DFT results

* LiAg2Ge (Fm-3m): PBEsol D_calc 7.85 g/cm^3, formation energy with respect to competing phases -9 meV per atom, total density of states (TDOS) at EF 0.24 per eV per atom
* LiAlSi3C4 (P63mc): r2SCAN D_calc 3.04 g/cm^3, E_coh 5.65 eV/atom